Within HSE06@PBE, orthorhombic ZnSb (Pbca) (at 4 GPa) is found to have a calculated smallest direct gap of 1.146 eV.